At the HSE06 on r²SCAN+rVV10 geometries level, a free-standing (0001) film of hexagonal La2O3, space group P-3m1, 4 cation layers thick (indexed on a 3.9 × 3.9 × 6.1 Å cell, 2×2 cell, with 2 × (O added as a peroxide) on each face per 53 Å² cell) (remark: not checked against measurements) shows an E_surf (mean of both faces, relative to the crystal and free O2 at 0 K) of 0.75 J/m2, a ΔE relative to bulk P-3m1 hexagonal phase and free O2 (0 K) of 314.1 meV per cation, an energy change on O2 uptake by the bare film to form peroxide, per oxygen atom added (negative if favored) of 0.048 eV, a magnitude of the vacuum potential step across the slab of 0.00 eV and an ionisation potential shift relative to the clean slab (measured from the bulk valence band maximum, averaged over the two faces) of -0.16 eV.

According to PBEsol on r²SCAN+rVV10 geometries, a free-standing GeO2(110) thin film (rutile, P42/mnm, 8 cation layers) (bare) (remark: not checked against measurements) has an E_surf (mean of both faces) of 1.03 J/m2, a relative energy E_rel (bulk P42/mnm rutile = 0) of 144.3 meV per cation and a magnitude of the vacuum potential step across the slab of 0.00 eV.

According to RPBE on rescaled PBEsol geometries, the (223) surface of cubic titanium mononitride (TiN) [Fm-3m] (unreconstructed, vicinal to Ti-ended (111), lowest-energy edge termination in PBEsol at midway chemical potentials, whose least coordinated atom is N with 3 neighbours, with 1.3 more N atoms per period than the crystal and its terraces would have) (remark: not checked against measurements) has an E_surf (chemical potentials midway between the pure elements' limits) of 2.79 J/m2.

At the one-shot HSE06 on r²SCAN+rVV10 orbitals and geometries level, a (001)-cut slab of alpha-PbO2-type TiO2 (Pbcn) with 6 cationic layers and vacuum on both sides (indexed on a 4.5 × 5.5 × 4.9 Å cell, 2×1 cell, with 5 H2O taken up on each face per 50 Å² cell) (remark: the same calculation in r2SCAN+rVV10 missed its lab check) shows an E_surf (mean of both faces, relative to the crystal and free H2O at 0 K) of -0.32 J/m2 and an adsorption energy per H2O relative to the bare film (negative if favorable) of -0.922 eV.

At the RPBE on rescaled PBEsol geometries level, the (100) surface of cubic wolfram (W) [Im-3m] (unreconstructed) (remark: not checked against measurements) shows an E_surf of 3.84 J/m2. When W (bcc, Im-3m) is measured, the mean surface energy is 2.8 J/m².

According to one-shot HSE06 on r²SCAN+rVV10 orbitals and geometries, a free-standing (110) film of 4 cation layers cut from rutile (P42/mnm) SnO2 (2×1 cell, with 1 × (3 O replaced by 2 N) on each face per 43 Å² cell) (remark: not checked against measurements) has an E_surf (mean of both faces, relative to the crystal and free NH3 and H2O at 0 K) of 2.40 J/m2, a ΔE_f with respect to the bulk rutile (P42/mnm) phase and free NH3 and H2O at 0 K of 805.7 meV per cation, a net energy cost per swap of 3 O in the bare film for 2 N, supplied by NH3 with loss of H2O (negative if downhill) of 3.185 eV and an ionisation potential shift relative to the clean slab (measured from the bulk valence band maximum, averaged over the two faces) of -0.54 eV.

At the r²SCAN on r²SCAN+rVV10 geometries level, a free-standing (112) slab of tetragonal (P42/nmc) Hf0.5Zr0.5O2 with 7 cation layers (indexed on a 3.6 × 3.6 × 5.2 Å cell, Hf and Zr in alternate planes, bare) (remark: not checked against measurements; it may have no barrier to the lower form; only metastable) shows an E_surf (mean of both faces) of 1.65 J/m2 and a magnitude of the vacuum potential step across the slab of 0.13 eV.

At the r²SCAN+rVV10 level, a β-Ga2O3(001) slab in vacuum (6 cation layers, bulk space group C2/m) (indexed on a 12.2 × 3.0 × 5.8 Å cell, at -2% biaxial strain, bare) (remark: not checked against measurements) shows an E_surf (mean of both faces, relative to the equally strained crystal) of 1.88 J/m2 and an energy relative to the bulk β (C2/m) phase without strain of 369.8 meV per cation.

According to HSE06 on r²SCAN+rVV10 geometries, a free-standing θ-Al2O3(001) slab (C2/m) with 6 cation layers (indexed on a 11.8 × 2.9 × 5.6 Å cell, bare) (remark: not checked against measurements) has an E_surf (mean of both faces) of 1.89 J/m2 and a ΔE vs. bulk α (corundum, R-3c) of 381.7 meV per cation.

At the one-shot HSE06 on r²SCAN+rVV10 orbitals and geometries level, a free-standing (210) slab of antipolar orthorhombic (Pbca) HfO2 with 8 cation layers (indexed on a 10.0 × 5.2 × 5.0 Å cell, with 6 H2O taken up on each face per 73 Å² cell) (remark: the same calculation in r2SCAN+rVV10 missed its lab check) shows an E_surf (mean of both faces, relative to the crystal and free H2O at 0 K) of -0.23 J/m2 and an adsorption energy per H2O relative to the bare film (negative if favorable) of -1.422 eV.

According to r²SCAN+rVV10 on rescaled PBEsol geometries, the (132) surface of Co [Fm-3m] (unreconstructed, vicinal to (111)) (remark: not checked against measurements) has an E_surf of 3.07 J/m2. Experiment gives Co (Fm-3m) a mean surface energy of 1.95 J/m² (solid at melting point).

According to LDA on rescaled PBEsol geometries, the (221) surface of cubic platinum (Pt) [Fm-3m] (unreconstructed, vicinal to (111)) (remark: not checked against measurements) has an E_surf of 2.19 J/m2. Experiment gives Pt (Fm-3m) a mean surface energy of 2.28 J/m² (polycrystal).